Computed values

Compound, Case, Functional, Remark, log10 of the upper-bound first-order rate constant (s⁻¹) in the high-pressure limit at 200 °C, log10 of the upper-bound first-order rate constant (s⁻¹) in the high-pressure limit at 300 °C, log10 of the upper-bound first-order rate constant (s⁻¹) in the high-pressure limit at 400 °C
gas-phase reaction Rh(thd)3 → Rh(thd)2 + thd, "thd: 2,2,6,6-tetramethyl-3,5-heptanedionato", a collision-limit estimate on ωB97M-V//PBE0-D3(BJ), not checked against measurements, -10.6, -4.7, -0.5
gas-phase reaction ReCl4 → ReCl3 + Cl, -, a collision-limit estimate on PBE0-D3(BJ), not checked against measurements; a ground state's spin is unsure, -17.5, -11.4, -7.2
the gas-phase reaction GaCl2(NHtBu) → GaCl2 + NHtBu, -, a collision-limit estimate on r2SCAN-D4//PBE0-D3(BJ), not checked against measurements, -15.2, -9.1, -4.9
gas-phase reaction TeCl(SH) → TeCl + SH, -, a collision-limit estimate on ωB97M-V//PBE0-D3(BJ), not checked against measurements; spin-orbit coupling is treated only roughly, -7.3, -3.2, -0.3
gas-phase reaction PMe → P + Me, -, a collision-limit estimate on CCSD(T)//PBE0-D3(BJ), not checked against measurements, -12.0, -7.1, -3.6
gas-phase reaction [GaH2Me]2 → 2 GaH2Me, -, a collision-limit estimate on r2SCAN-D4//PBE0-D3(BJ), not checked against measurements, 5.1, 7.3, 8.8
the gas-phase reaction Nb(NtBu)(NEtMe)3 → Nb(NtBu)(NEtMe)2 + NEtMe, -, a collision-limit estimate on r2SCAN-D4//PBE0-D3(BJ), not checked against measurements, -15.3, -9.0, -4.5
gas-phase reaction Ru(EtCp)(dmpd) → Ru(EtCp) + dmpd, "dmpd: 2,4-dimethylpentadienyl", a collision-limit estimate on ωB97M-V//PBE0-D3(BJ), "not checked against measurements; unsure, as CCSD(T) disagrees", -33.9, -24.2, -17.4
gas-phase reaction SiMe3(NMe2) → SiMe2(NMe2) + Me, -, a collision-limit estimate on r2SCAN-D4//PBE0-D3(BJ), not checked against measurements, -19.7, -13.0, -8.3
gas-phase reaction ZrCl4(NH3) → ZrCl4 + NH3, -, a collision-limit estimate on r2SCAN-D4//PBE0-D3(BJ), not checked against measurements, 7.1, 8.7, 9.9
gas-phase reaction SiH3Et → SiH3 + Et, -, a collision-limit estimate on ωB97M(2)//PBE0-D3(BJ), not checked against measurements, -20.5, -13.6, -8.8
gas-phase reaction ScCl2(NEtMe) → ScCl2 + NEtMe, -, a collision-limit estimate on r2SCAN-D4//PBE0-D3(BJ), not checked against measurements, -20.3, -13.4, -8.6